First-principles data

HSE06 hybrid DFT run on monoclinic ordered Mg₀.₄Zn₀.₆S₀.₂Se₀.₈ (Cm) finished: calculated band gap = 2.87 eV
HISS+SOC run on rhombohedral Te₂P₂S (R3̄m), on the lattice of Te2As2S finished: calculated band gap = 0.66 eV
PBEsol+DMFT run on rhombohedral PdPtBr₆ (R3̄), on the lattice of NiPtBr6 finished: calculated band gap = 0.00 eV
DFT (PBEsol) run on rhombohedral NaSbN₂ (R3̄m) (remark: doubtful) finished: calculated band gap = 1.62 eV
HSE06 hybrid DFT run on rhombohedral Ca₂ZnAl₃ (R3̄m) finished: calculated band gap = 0.00 eV
AM05 run on trigonal SnPbSi (P3̄m1) finished: calculated band gap = 0.00 eV
DFT (PBEsol) run on cubic Mn₂CoSn (F4̄3m), -1% biaxial strain in the (111) plane (remark: doubtful) finished: calculated band gap = 0.00 eV
DFT (PBEsol) run on triclinic ordered Ta₀.₅Nb₀.₅Mo₄ (P1̄) finished: calculated band gap = 0.00 eV